rev-vdW-DF2 gives breakdown of Ru(CH2CHCH2)2 already adsorbed on ruthenium (0001) into Ru(CH2CHCH2)* and CH2CHCH2* (remark: the barrier may be far too high, as the path may not begin at the reactant's lowest pose) a dTS(Ru-C), breaking bond of 2.59 Å, a magnitude of the imaginary frequency at the transition state in the rigid-slab approximation of 53 1/cm, a net Bader charge of the adsorbate at the transition state of -0.36 e and a ZPE correction to Ea,fwd of 0.00 eV.